{"compound": "ordered Mg0.5Zn0.5O", "space_group": "R3m", "system": "neutral vacant Zn site (VZn) (site 1 of 2), 32-atom cell", "method": "PBE", "total spin magnetic moment of the cell [Bohr magnetons]": 2.001, "maximum site-projected spin moment [Bohr magnetons]": 0.369}
{"compound": "La5YO9", "space_group": "Cm", "system": "neutral Li at an interstitial site (Li(i)), 30-atom cell", "method": "r²SCAN", "total spin magnetic moment of the cell [Bohr magnetons]": 1, "maximum site-projected spin moment [Bohr magnetons]": 0.035}
{"compound": "CrReO4", "space_group": "P-43m", "system": "N dopant on an O site (NO), 6.25% N", "method": "r²SCAN", "total spin magnetic moment of the cell [Bohr magnetons]": 19, "maximum site-projected spin moment [Bohr magnetons]": 3.156}
{"compound": "GaAlO3", "space_group": "P-1", "system": "Cd dopant on an Al site (CdAl), 1 in 6", "method": "PBE", "total spin magnetic moment of the cell [Bohr magnetons]": 1, "maximum site-projected spin moment [Bohr magnetons]": 0.132}
{"compound": "InAl2P2As", "space_group": "P3m1", "system": "Se substituting for P (next to 1 Al and 3 In), 1 in 8", "method": "PBEsol", "remark": "doubtful", "total spin magnetic moment of the cell [Bohr magnetons]": 0.408, "maximum site-projected spin moment [Bohr magnetons]": 0.007}
{"compound": "VF4", "system": "Sb substituting for V in a sheet, 1 in 4", "method": "LDA", "remark": "doubtful: the moment doesn't fit the electron count, so bands are partly filled on this k-mesh", "total spin magnetic moment of the cell [Bohr magnetons]": 3.778, "maximum site-projected spin moment [Bohr magnetons]": 1.124}
{"compound": "GaAl2N3", "space_group": "P3m1", "system": "neutral N vacancy (site 5 of 6), 48-atom cell", "method": "PBE", "remark": "doubtful", "total spin magnetic moment of the cell [Bohr magnetons]": 0.249, "maximum site-projected spin moment [Bohr magnetons]": 0.015}
{"compound": "Mg3NF3", "space_group": "Pm-3m", "system": "neutral vacant F site (VF), 28-atom cell", "method": "AM05", "total spin magnetic moment of the cell [Bohr magnetons]": 0.999, "maximum site-projected spin moment [Bohr magnetons]": 0.031}
{"compound": "NaBiTi2O6", "space_group": "R3", "system": "neutral Na on the Ti site (NaTi) (6-fold site), 30-atom cell", "method": "PBEsol", "total spin magnetic moment of the cell [Bohr magnetons]": 0.998, "maximum site-projected spin moment [Bohr magnetons]": 0.258}
{"compound": "ordered Ge1.5Si1.5N4", "space_group": "R3", "system": "C dopant on a N site (CN) (next to 2 Ge and 1 Si), 1 in 16", "method": "PBEsol", "total spin magnetic moment of the cell [Bohr magnetons]": 1, "maximum site-projected spin moment [Bohr magnetons]": 0.380}
{"compound": "AlIn3Se4", "system": "Sn substituting for In (site 2 of 3) in a sheet, 1 in 9", "method": "PBEsol", "total spin magnetic moment of the cell [Bohr magnetons]": 1, "maximum site-projected spin moment [Bohr magnetons]": 0.103}
{"compound": "Co3Zn2O8", "space_group": "P63mc", "system": "neutral Co vacancy, 26-atom cell", "method": "r²SCAN", "total spin magnetic moment of the cell [Bohr magnetons]": 9, "maximum site-projected spin moment [Bohr magnetons]": 0.972}
{"compound": "beta-CuI", "space_group": "P63mc", "system": "Zn dopant on a Cu site (ZnCu), 1 in 18", "method": "PBEsol", "remark": "doubtful", "total spin magnetic moment of the cell [Bohr magnetons]": 0.498, "maximum site-projected spin moment [Bohr magnetons]": 0.143}
{"compound": "SiC", "space_group": "Imm2", "system": "N dopant on a C site (NC), under +2.25% of biaxial strain in the (110) plane, 6.25% N", "method": "RPBE", "remark": "doubtful", "total spin magnetic moment of the cell [Bohr magnetons]": 0.085, "maximum site-projected spin moment [Bohr magnetons]": 0.005}
{"compound": "MnS", "space_group": "R-3m", "system": "Sb dopant on a Mn site (SbMn), 1 in 14", "method": "PBEsol+U", "total spin magnetic moment of the cell [Bohr magnetons]": 4.01, "maximum site-projected spin moment [Bohr magnetons]": 4.494}
{"compound": "B2 CoAl", "space_group": "Pm-3m", "system": "Mo substituting for Al, 1 in 16", "method": "PBEsol", "remark": "doubtful", "total spin magnetic moment of the cell [Bohr magnetons]": 2.671}
{"compound": "LiF", "space_group": "Fm-3m", "system": "S substituting for F, 1 in 27", "method": "WC", "total spin magnetic moment of the cell [Bohr magnetons]": 1, "maximum site-projected spin moment [Bohr magnetons]": 0.444}
{"compound": "MgZn2O3", "space_group": "P3m1", "system": "neutral vacant Zn site (VZn) (site 2 of 4), 36-atom cell", "method": "PBEsol", "remark": "doubtful: the moment doesn't fit the electron count, so bands are partly filled on this k-mesh", "total spin magnetic moment of the cell [Bohr magnetons]": 1.752, "maximum site-projected spin moment [Bohr magnetons]": 0.286}
{"compound": "AlPS4", "space_group": "I-4", "system": "Ge dopant on a P site (GeP), 20% Ge", "method": "r2SCAN+rVV10", "total spin magnetic moment of the cell [Bohr magnetons]": 0.990, "maximum site-projected spin moment [Bohr magnetons]": 0.093}
{"compound": "ordered In0.5Ga0.5S", "space_group": "R3m", "system": "Sb dopant on a S site (SbS) (next to 3 Ga), 7.14% Sb", "method": "PBE+D3(BJ)", "remark": "doubtful", "total spin magnetic moment of the cell [Bohr magnetons]": 0.481, "maximum site-projected spin moment [Bohr magnetons]": 0.089}
{"compound": "ordered Si0.5Ge0.5", "space_group": "P3m1", "system": "P dopant on a Si site (PSi) (next to 3 Ge and 1 Si), 1 in 12", "method": "PBE", "remark": "doubtful", "total spin magnetic moment of the cell [Bohr magnetons]": 0.367, "maximum site-projected spin moment [Bohr magnetons]": 0.024}
{"compound": "PbBr2", "system": "Sb dopant on a Pb site (SbPb) in a sheet, 11.1% Sb", "method": "HSE06", "remark": "doubtful", "total spin magnetic moment of the cell [Bohr magnetons]": 1}
{"compound": "GeSi2N4", "space_group": "Pm", "system": "C dopant on a N site (CN) (site 3 of 8), 12.5% C", "method": "LDA", "total spin magnetic moment of the cell [Bohr magnetons]": 0.972, "maximum site-projected spin moment [Bohr magnetons]": 0.356}
{"compound": "GaSe", "system": "neutral Se on the Ga site (SeGa) in a sheet, 64-atom cell", "method": "LDA", "total spin magnetic moment of the cell [Bohr magnetons]": 1, "maximum site-projected spin moment [Bohr magnetons]": 0.397}